Calculated properties

BaGa2Se4 in Cccm, electrons by r2SCAN+SOC → highest power factor over relaxation time (300 K) 3.3 ×10¹⁰ W/(m K² s), highest power factor over relaxation time (600 K) 10 ×10¹⁰ W/(m K² s), highest power factor over relaxation time (900 K) 19 ×10¹⁰ W/(m K² s)
YAuZn2 in Cmcm, no. 63, 197Au Mössbauer resonance by r2SCAN → quadrupole splitting (Au) -1.62 mm/s, field gradient Vzz (Au) -13.5 ×10²¹ V/m², field gradient's asymmetry (Au) 0.91
Ba3NF3 in P21/m, no. 11, O_{F}, Wyckoff 2e, x = 0.01, y = 0.25, z = 0.11, equilibrated with the competing phases the compound would decompose into by r2SCAN with HSE06 band edges (remark: further charges may be stable) → formation energy with Fermi level in mid gap 0.54 eV
Nb-terminated Nb2AlC(0001)–Cr(110) interface by r2SCAN+rVV10 → contact angle 53 degrees
BiGaV2S6 in P21/m, no. 11 by r2SCAN+rVV10 shifted to the HSE06 gap → refractive index at long wavelengths 2.94, electronic permittivity 8.65, refractive index at 589 nm 3.33, birefringence at long wavelengths 0.214, birefringence at 589 nm 1.134, onset of direct absorption at 1 per μm 1.67 eV
Zr6MnP2 in P-62m by r2SCAN+SOC → magnetic anisotropy constant 0.074 MJ/m³, magnetic anisotropy energy 0.079 meV per magnetic atom
RbTlMnBr6 in P-31c, no. 163 by r2SCAN+SOC → magnetic anisotropy constant -0.14 MJ/m³, magnetic anisotropy energy -0.28 meV per magnetic atom
UOsB4 in Cmmm, no. 65 by r2SCAN → field gradient Vzz (Os) -5.10 ×10²¹ V/m², field gradient's asymmetry (Os) 0.66, quadrupole coupling size (Os) 106 MHz, highest NQR line (Os) 56.8 MHz
Ba4PtAu2 in C2/m, 197Au Mössbauer spectrum by r2SCAN → quadrupole splitting (Au) -0.10 mm/s, field gradient Vzz (Au) -0.96 ×10²¹ V/m², field gradient's asymmetry (Au) 0.05
LaGa3(BO3)4 in R32, no. 155, n-type conduction by HSE06+SOC → Seebeck coefficient at 300 K (doping 1e+18 per cm³) -475 μV/K, Seebeck coefficient at 300 K (doping 1e+19 per cm³) -287 μV/K, Seebeck coefficient at 300 K (doping 1e+20 per cm³) -150 μV/K, Seebeck coefficient at 300 K (doping 1e+21 per cm³) -47 μV/K
cubic YMg(100) contact to tetragonal BiOI(001) by r2SCAN+rVV10 with HSE06 band edges (remark: this method failed a lab check: a barrier's change between two metals on one substrate) → electron barrier 0.23 eV
Fe5Ga3Si2 in Cmcm by r2SCAN+SOC → magnetic anisotropy constant 0.16 MJ/m³, magnetic anisotropy energy 0.026 meV per magnetic atom